Simulation summary

| crystal | symmetry | system | functional | remark | result |
|---|---|---|---|---|---|
| TiCl2 | R3m | sheet, 3 layers | HSE06+D3(BJ) | - | calculated band gap 1.31 eV |
| NbW$_2$S$_3$Te$_3$ | Cm, monoclinic | point defect Se$_{S}$ (site 2 of 3), 1-in-9 replacement | r2SCAN+rVV10 | - | density of electronic states g(E) within roughly 0.4 eV on either side of the Fermi level 0.323 states/eV per atom |
| YPdAl$_5$ | P4/mmm, tetragonal | neutral point defect V$_{Pd}$, supercell of 28 atoms | HSE | - | density of electronic states g(E) within roughly 0.4 eV on either side of the Fermi level 0.264 states/eV per atom |
| A15 Cr$_3$Ge | - | point defect Ag$_{Cr}$, 1-in-24 replacement | r²SCAN | doubtful: it includes the strain energy of another functional's geometry | energy of substitution 2.93 eV |
| Fe$_3$Ni | R$\bar{3}$m, rhombohedral | (0001) slab, 6.5 Å thick layer | HSE | - | calculated band gap 0.00 eV |
| ScMnRuSi$_2$ | I$\bar{4}$m2, tetragonal | (100) slab, 7.7 Å thick layer | PET-OMat-S (machine-learned potential) | - | γ$_{surf}$ 2.05 J m⁻² |
| TaPt | P4/nmm, tetragonal | point defect Pd$_{Pt}$, 1-in-16 replacement | r²SCAN | - | density of electronic states g(E) within roughly 0.4 eV on either side of the Fermi level 0.459 states/eV per atom |
| Li$_2$LaYTe$_4$ | P2/m, monoclinic | neutral point defect Y$_{Li}$ (site 1 of 2), 32-atom cell, chemical potentials of the pure elements | r²SCAN | - | energy of formation -0.30 eV |